Calculated properties

When an O atom (bonded to 2 In and 1 Ga; 2.82 Å from the defect) at an O vacancy holding one H (charge -1; as H on metal; the missing O was bonded to 3 Ga; nearest metals Ga at 1.7 Å, Ga at 2.0 Å, Ga at 2.2 Å, Ga at 3.0 Å and Zn at 3.3 Å) in amorphous InGaZnO4 quenched at 3 K/ps is calculated with r2SCAN (remark: such values missed their lab check; a learned potential made the glass; metals trap two of the electrons, and in HSE06 such forms are almost never as stable as charge +1), the ¹⁷O quadrupolar coupling constant C_Q is -4.36 MHz and the asymmetry ηQ of the quadrupole coupling tensor is 0.80.